First-principles data

We ran PBEsol ΔSCF on r2SCAN+rVV10 geometries on a surface Ge atom (bonded to 4 Ge, and to Ru of the adsorbate; 1.9 Å below the adsorbate-free surface's top heavy atom) beside intact adsorbed Ru(EtCp)2 on adsorbate-free Ge(100) with buckled Ge-Ge dimers in a p(2×2) arrangement (adsorption density 0.78 nm⁻²) (remark: its lab check passed, but had no case like this; partly dissociated, with a bond stretched by over 18%; a 3p hole stands in for the 3d one) and found that its BE(Ge 3d5/2) relative to E_vac of the surface prior to adsorption (single-line experimental calibration) is 33.89 eV and its XPS chemical shift of Ge 3d5/2 from the substrate component is 0.07 eV.